DFT results

## alpha-Al2O3 in R-3c, Hf on Al's site, in its lowest form at each charge
DFT-r2SCAN results
remark: the supercell may bias an open shell's anisotropy; not checked against measurements
lowest principal value of the force dipole tensor at defect charge q = 0 (positive when it dilates the crystal): 11.0 eV
middle principal value of the elastic dipole tensor P_ij at q = 0 (positive = expands the crystal): 21.6 eV
P_1 in the 0 charge state (elastic dipole principal values ordered P_1 ≥ P_2 ≥ P_3, positive for dilatation of the crystal): 21.6 eV